dried amorphous SiO2, with strained, exposed Si and 1.4 free OH per nm², surface O atom (bonded to Si, and to C of the adsorbate; 1.8 Å below the adsorbate-free surface's top heavy atom) beside reacted CO (inserted into a surface Si-O bond), coverage 0.69 per nm² by r2SCAN ΔSCF on r2SCAN+rVV10 geometries (remark: its lab check passed, but had no case like this; one small patch, and a learned potential made the glass; the surface is metastable, as it has a lower form; other products may be lower) → EB(O 1s) (adsorbate-free surface E_vac = 0, calibrated to one experimental line) 538.41 eV, XPS chemical shift of O 1s from the substrate component 0.24 eV, initial-state component of the O 1s binding energy shift with respect to the substrate line 0.56 eV, final-state (screening) contribution to the O 1s binding energy shift from the substrate line -0.32 eV
hydroxylated monoclinic HfO2(-111) surface (2.3 terminal OH/nm², 2.3 bridging OH/nm²), O atom (in C8H21HfN2O; bonded to H and Hf, and to Hf of the surface; donating an H bond to O) of the adsorbed product of the step O-Hf(NEt2)3* + H2O → O-Hf(NEt2)2(OH)* + HNEt2 (earlier: Hf(NEt2)4 binds at O-H and loses NEt2 as HNEt2), adsorption density 0.76 nm⁻² by HSE06 ΔSCF on r2SCAN+rVV10 geometries (remark: its lab check passed, but had no case like this; the product may have lower forms) → EB(O 1s) (adsorbate-free surface E_vac = 0, calibrated to one experimental line) 536.71 eV, XPS chemical shift of O 1s from the substrate component 1.51 eV